the aqueous Si-N bond-breaking etch reaction between two HF molecules and the Si(OH)2F-NHSiH3 cluster model of SiN_x (associative mechanism, 3 additional explicit waters, preformed etchant complex at 1 mol/L) was studied in ωB97M-V/C-PCM//B3LYP-D4 (remark: this method missed its lab check), where its G(reactant complex) − G(separated reactants) at 25 °C equals 21.9 kJ mol⁻¹, its free energy of the Si–F bond-forming transition state TS1 relative to the isolated reactants at 25 °C equals 45.6 kJ mol⁻¹, its ΔG_IM relative to the sum of the isolated reactants (adduct intermediate, T = 25 °C) equals -8.9 kJ mol⁻¹, its ΔG(isolated reactants → transition state 2) for cleavage of the Si–N bond at 25 °C equals 3.8 kJ mol⁻¹ and its ΔG of the product complex vs. separated reactants (25 °C) equals -65.6 kJ mol⁻¹. the second transition state for In–N bond cleavage in In(OH)2(H2O)-NHIn(OH)2(H2O) (InN cluster model) by HF in aqueous solution (3 further explicit waters, etchant at 1 mol/L, a path on which the metal first binds the new group; at this point: In-N breaks and H transfer) was studied in B3LYP-D4/C-PCM, where its unsigned wavenumber of the imaginary mode equals 145 1/cm. Within HSE06, a substitutional oxygen impurity at the sulfur site adjacent to a substitutional oxygen impurity at the sulfur site (O_S–O_S) in molybdenite (MoS2) (No. 194) (2H polytype, at the measured lattice, charge 0, D3h symmetry, local vibrational mode: the 3rd highest of 4, shared by the defect's O and O, 2-fold degenerate) (remark: may lie within the host's longitudinal optical band) is found to have a harmonic frequency ω of 502 1/cm. Within r2SCAN molecular dynamics, one impact of a neutral 5 eV F atom on Cl-terminated Si(100)-(2×1) (one Cl per dimer atom) (normal incidence, impact parameter 1.91 Å to Si (1.2 Å below the top) and 0.14 Å to another Si (2.5 Å below the top), slab at 0 K, depths below the host's highest atom, negative above it) (remark: one trajectory, not a mean) is found to have a projectile depth after 50.4 fs of -0.11 Å, a projectile depth after 57.8 fs of 0.51 Å, a projectile depth after 68.1 fs of 1.19 Å, a projectile depth after 137.7 fs of 0.79 Å, a projectile depth after 179.2 fs of 1.06 Å and a projectile depth after 262.7 fs of 1.10 Å. Within PBE0-D3(BJ)//ωB97X-D3(BJ), gaseous Fe(OAc)3 (name: tris(acetato)iron) (remark: not checked against measurements) is found to have a vertical ionization energy of 9.62 eV, an adiabatic ionization energy of 9.12 eV, a vertical electron affinity EA_v of 1.75 eV, an adiabatic electron affinity (EA_a) of 2.41 eV and a vertical detachment energy of the anion of 3.12 eV. the reaction CoCp(CO)2* → Co(cyclo[CCHCHCHCH])(CO)2* + H* on Co/Si-terminated CoSi(100) precovered with 14.1 Si per nm² (1.56 nm² cell) was studied in rev-vdW-DF2 (remark: this method missed its lab check on clean surfaces' barriers; the barrier may be too high, as the path starts above the reactants' lowest state; the surface itself rearranges; it binds differently on the clean surface), where its change in transition-state energy from the clean surface, with both energies relative to the gas equals 2.23 eV. Within r2SCAN, germanium diffusion by exchange with a vacancy in orthorhombic Ni2Si (No. 62) (substitutional on the Ni site, paired with a Ni vacancy, b < a < c setting) is found to have a germanium Bader net charge in the minimum-energy state of 0.04 e, a magnetic moment of Ge in the lowest-energy state of 0 Bohr magnetons, a relaxation volume Ω_rel of the lowest-energy state of 2.9 Å^3, a d_min(Ge-Ni) in the lowest-energy configuration of 2.38 Å and a d_min(Ge-Si) in the lowest-energy configuration of 2.46 Å. the aqueous hydrolysis by water of the Y-O bond in the yttrium silicate cluster model Y(OH)2(H2O)-OSi(OH)3 (hydrolyzed in pure water, 3 more waters included explicitly) was studied in PBE0-D3(BJ)/SMD//B3LYP-D4 (remark: this method missed its lab check; includes the metal's uptake of water; the metal may hold too few waters; forms with a further bridge, which can be much lower, were left out), where its Gibbs free energy of activation for Y–O bond cleavage at 25 °C relative to the separated reactants equals -6.4 kJ mol⁻¹. Within LAK on r2SCAN geometries, a Zn atom (bonded to 4 O; 3.55 Å from the defect) at an O vacancy holding two H (charge +2; as one H on metal and a hydroxyl; the missing O was bonded to 4 Zn; nearest metals Zn at 1.7 Å, Zn at 2.0 Å, Zn at 2.2 Å, Zn at 2.6 Å and In at 3.1 Å) in amorphous oxide of In and Zn in the atomic ratio 1:5 (remark: such values missed their lab check; a learned potential made the glass; includes a lasting rearrangement of the glass) is found to have a ⁶⁷Zn NMR quadrupolar coupling parameter C_Q of -52.2 MHz. Within DD-RSH-CAM, a substitutional gold impurity at the boron site (Au_B) in monoclinic Al7BN8 (No. 8) (ordered alloy) is found to have a d_min(Au–N), q = +2 of 2.05 Å, an off-centre displacement of the Au atom at charge +2 of 0.24 Å, a d_min(Au–N), q = +1 of 2.12 Å, an off-centre displacement of the Au atom at charge +1 of 0.08 Å, a d_min(Au–N), q = 0 of 2.16 Å and an off-centre displacement of the Au atom at charge 0 of 0.23 Å. Within r2SCAN+rVV10, polar Pca2₁ HfO2 containing La on 6.25% of cation sites together with compensating O-site vacancies on 1.56% of O sites (ε = +2% (biaxial), (111) film, Hf30La2O63 SQS supercell, uniform P reversal along the tetragonal-mediated path) (remark: the tetragonal structure is distorted) is found to have an anion switching displacement relative to the cations (mean) of 0.484 Å and a Z* of an anion averaged over its travel of -1.92 e. A substitutional calcium impurity at the silicon site (Ca_Si) in 4H-SiC (No. 186) (4H polytype, charge -1, spin 1/2, on the quasi-cubic site of Si, about Cs symmetry, nucleus: Si with 4 C at 1.86 to 1.90 Å, 1.86 Å from the atom with the most spin, mean of 3 alike) was studied in HSE06 (remark: the isotropic part lacks core polarization), where its A_iso(²⁹Si) equals 28.3 MHz and its silicon-29 dipolar hyperfine coupling constant (A∥ − A_iso)/2 equals 0.44 MHz. Within RPBE ΔSCF on r2SCAN+rVV10 geometries, a C atom (in C12H13Ru; bonded to H and 2 C, and to 2 Ru of the surface) of reacted (benzene)(1,3-cyclohexadiene)ruthenium (split into C12H13Ru (on Al and Ru) and H (on Ru)) on RuAl(110) (clean surface) (adsorption density 1.00 nm⁻²) (remark: not checked against measurements; other products may be lower) is found to have a core-level C 1s binding-energy shift (relative to C bonded to H, 2 C and Ru in gaseous Ru(C6H6)(chd), a mean over 6 such atoms, after adding the adsorbate-free surface's work function) of -0.92 eV. Within RPBE on r2SCAN geometries, Re migration by the vacancy mechanism in Nb4N3 (I4/mmm) (on Nb's site, paired with a vacancy of Nb) (remark: not checked against measurements) is found to have a solute–vacancy binding energy (positive = attractive) of 0.16 eV. The ligand transfer F* + SnCl4 → Cl* + SnFCl3, which hands Cl to a top Zr atom (originally bonded to 5 F and 3 O) on fluorinated (-111) surface of monoclinic ZrO2 with 18.0 F atoms per nm² (1.33 nm² supercell) was studied in r2SCAN+rVV10 (remark: not checked against measurements; the starting site has a lower form; the surface is metastable, as it has a lower form), where its most strongly bound state energy found, relative to the isolated reactants equals -0.71 eV. Within ωB97X-D3(BJ), the gas-phase ligand-exchange reaction Ta(CH3O)5 + Al(CH3)3 → Ta(CH3O)4(CH3) + Al(CH3O)(CH3)2 is found to have a r(Ta–O) of the reacting bond in the first reactant of 1.92 Å, a MBO(Ta–O) for the reacting bond in the first reactant of 1.05, a Ta Hirshfeld charge (first reactant) of 0.87 e, a bond distance d(Al–C) (reactant 2, reacting bond) of 1.96 Å, a Mayer bond order of the reacting Al-C bond in the second reactant of 1.05 and a charge on the aluminum centre in the second reactant by Hirshfeld partitioning of 0.59 e.